Calculations on a vacancy of Hf next to a vacancy of O in HfO2 [Pca21] (charge -3, spin 1/2, on the O site with 3 Hf at a mean 2.10 Å, about C1 symmetry, nucleus: Hf with 6 O at 2.02 to 2.24 Å, with the most spin) with HSE06 hybrid DFT (remark: hardly checked against measurements for such a metal; the electron may be partly the host's own; the orbital term is left out, and may be large; the isotropic part lacks core polarization) yield a hafnium-177 hyperfine interaction tensor eigenvalue closest to zero of 221 MHz, a principal component of A(¹⁷⁷Hf) with the second-largest magnitude of 225 MHz and a hafnium-177 hyperfine interaction tensor eigenvalue farthest from zero of 256 MHz.